DFT results

Sc-Nb co-doped Pbcn HfO2 (12.5 cat.% Sc, 12.5 cat.% Nb), stress-free, Hf24Sc4Nb4O64 SQS supercell, one configuration by r²SCAN (remark: not checked against measurements) → ΔE vs. Pca2_1 -1.9 meV per formula unit
Sc-doped tetragonal (P42/nmc) HfO2 with Sc on 6.25% of cation sites and compensating vacancies on 1.56% of O sites, stress-free, Hf30Sc2O63 SQS supercell, one configuration by r2SCAN+rVV10 (remark: this method missed its lab check) → ΔE vs. Pca2_1 56.8 meV per formula unit
Hf0.5Zr0.5O2, antipolar o-phase (Pbca), Al on 6.25% of cation sites, 1.56% of O sites vacant for charge compensation and another 1.56% of O sites vacant without compensation, stress-free, Hf15Zr15Al2O62 SQS supercell, one configuration by HSE06 on r2SCAN+rVV10 geometries (remark: not checked against measurements) → ΔE vs. Pca2_1 15.0 meV per formula unit
non-polar orthorhombic (Pbcn) HfO2 with Se on 6.25% of the anion sites, Hf32O60Se4 supercell, zero stress by PBEsol (remark: not checked against measurements) → ΔE vs. Pca2_1 -2.2 meV per formula unit
antipolar orthorhombic (Pbca) HfO2 with Al on 12.5% of the cation sites and compensating vacancies on 3.12% of the O sites, with the dopants filling adjacent cation planes in turn, normal to the polar phase's a axis, Hf28Al4O62 supercell, zero stress by PBEsol (remark: not checked against measurements) → ΔE vs. Pca2_1 6.2 meV per formula unit
antipolar orthorhombic (Pbca) HfO2 with La on 3.12% of the cation sites, Al on 3.12% of the cation sites and compensating vacancies on 1.56% of the O sites, stress-free, one quasi-random Hf30LaAlO63 cell by r²SCAN (remark: not checked against measurements) → ΔE vs. Pca2_1 -17.3 meV per formula unit
P21/c HfO2 with 9.38% of the cations replaced by Pb, charge-balanced by O vacancies at 4.69% site concentration, stress-free, Hf29Pb3O61 SQS supercell, one configuration by r²SCAN (remark: not checked against measurements) → ΔE vs. Pca2_1 -16.6 meV per formula unit
P42/nmc Hf0.5Zr0.5O2 containing 1.56% uncompensated V_O per O site, stress-free, Hf16Zr16O63 SQS supercell, one configuration by r2SCAN+rVV10 (remark: this method missed its lab check) → ΔE vs. Pca2_1 51.3 meV per formula unit
non-polar Pbcn phase of HfO2 with 18.8% of the cations replaced by Sb and 4.69% of the O sites vacant for charge compensation, stress-free, Hf26Sb6O61 SQS supercell, one configuration by PBEsol (remark: not checked against measurements) → ΔE vs. Pca2_1 41.9 meV per formula unit
antipolar Pbca ZrO2 co-doped with 12.5% Ga on the cation sublattice and 6.25% F on the anion sublattice, stress-free, Zr28Ga4O60F4 SQS supercell, one configuration by r2SCAN+rVV10 (remark: not checked against measurements) → ΔE vs. Pca2_1 12.6 meV per formula unit
6.25 cat% Y-doped t-HfO2 (P42/nmc) with charge-compensating vacancies on 1.56% of the oxygen sites and dopants filling, one after another, neighboring cation layers normal to the polar-phase b axis, Hf30Y2O63 supercell, zero stress by r2SCAN+rVV10 (remark: this method missed its lab check; the tetragonal cell is distorted, and is tetragonal only on average) → ΔE vs. Pca2_1 45.0 meV per formula unit
tetragonal (P42/nmc) Hf0.5Zr0.5O2 with Gd on 12.5% of the cation sites and Nb on 12.5% of the cation sites, stress-free, one quasi-random Hf12Zr12Gd4Nb4O64 cell by PBEsol (remark: the same calculation in r2SCAN+rVV10 missed its lab check) → ΔE vs. Pca2_1 -13.1 meV per formula unit
monoclinic HfO2, space group P21/c, with Ce substituted on 6.25% of the cation sublattice, stress-free, Hf30Ce2O64 SQS supercell, one configuration by PBEsol (remark: not checked against measurements) → ΔE vs. Pca2_1 -45.4 meV per formula unit
antipolar orthorhombic (Pbca) HfO2 with La on 12.5% of the cation sites, Ge on 6.25% of the cation sites and compensating vacancies on 3.12% of the O sites, stress-free, one quasi-random Hf26La4Ge2O62 cell by PBEsol (remark: not checked against measurements; the polar phase is strongly distorted) → ΔE vs. Pca2_1 -2.4 meV per formula unit
HfO2:Zr (P21/c monoclinic, Zr on 75% of cation sites) with the dopants filling neighbouring cation layers in turn, the layers normal to the b axis of the polar phase, Zr24Hf8O64 supercell, zero stress by LDA (remark: not checked against measurements) → ΔE vs. Pca2_1 -41.6 meV per formula unit
antipolar Pbca HfO2 co-doped with 3.12% Nb on the cation sublattice and 1.56% N on the anion sublattice, stress-free, Hf31NbO63N SQS supercell, one configuration by HSE06 on r2SCAN+rVV10 geometries (remark: not checked against measurements) → ΔE vs. Pca2_1 -11.9 meV per formula unit